DFT results

* InAl5P2Sb4 (space group Cm, #8), Ga atom occupying an Al lattice site (site 2 of 5), x_Ga = 10%: r²SCAN theoretical largest Eg near the Fermi energy 0.449 eV, theoretical ε(lowest unoccupied) − ε(highest occupied) 0.449 eV
* Nb3Cr5N4 (space group P4mm, #99), Fe atom occupying a Cr lattice site (site 2 of 5), 1-in-20 replacement: r²SCAN (remark: doubtful) substitution energy E_sub 0.71 eV
* Ir21Al2Cd (space group Immm, #71): GFN1-xTB (tight binding) (remark: doubtful: it includes the strain energy of another functional's geometry) alloy formation enthalpy from the Fm-3m parent compounds Ir7Cd and Ir7Al 12.51 meV atom⁻¹
* Ca3Ni2Ga3 (space group P-1, #2), neutral Ga-on-Ni antisite, pure-element reservoirs, 32-atom supercell: vdW-DF2 (remark: doubtful: it includes the strain energy of another functional's geometry) defect formation energy 0.90 eV
* L11 PtCu (space group R-3m), Mo substituting for Cu, 1 in 16: r²SCAN mean density of states in a window of roughly ±0.4 eV centred on EF 0.551 states/eV per atom
* Mo5Pt4 (space group I4/mmm): LDA theoretical energy gap 0.00 eV
* LaScGa2 (space group Fm-3m), (110) surface, 12.5 Å film: r²SCAN mean nearest-neighbor separation 3.009 angstrom, slab thickness between the outermost nuclei 10.54 angstrom, closest atom–atom distance 2.930 angstrom
* Ga3B2NP4 (space group R3m), (11-20) surface, 3.4 Å film: HSE06 ionisation energy 6.19 eV
* CaHfV2O8 (space group I-4m2, #119), neutral vacancy on the vanadium sublattice (site 1 of 2), supercell of 36 atoms: optB88-vdW total magnetic moment per cell 3 μ_B, highest spin magnetic moment among all atomic sites 0.901 μ_B
* Ta3Mo4 (space group R-3m), (0001) surface, 6.5 Å film: r2SCAN+SOC mean density of states in a window of roughly ±0.2 eV centred on EF 1.300 states/eV per atom
* SnSi13 (space group Imm2, #44), neutral native Sn interstitial, supercell of 28 atoms: r²SCAN largest displacement of a host atom 1.715 angstrom
* RbGaPH(11-20) (space group P3m1, #156), 3.9 Å thick layer: HSE06 ionisation energy 3.85 eV
* In5GaP3Sb3 (space group P3m1, #156), Bi atom occupying a Sb lattice site (site 1 of 3), 1-in-9 replacement: BLYP+D3 (remark: doubtful: it includes the strain energy of another functional's geometry) substitution energy E_sub 0.41 eV
* Mg8Ru3RhIr2Au2 (space group Pm, #6): r²SCAN mean bond length at the Rh site for 8-fold coordination 2.703 angstrom, mean bond length at the Ru site for 8-fold coordination 2.708 angstrom
* MgPbSe2(100) (space group C2/m, #12), 10.1 Å thick layer: PBEsol electron affinity χ 3.85 eV
* LuNi(010) (space group Pnma, #62), 8.0 Å thick layer: LDA mean density of states in a window of roughly ±0.2 eV centred on EF 0.728 states/eV per atom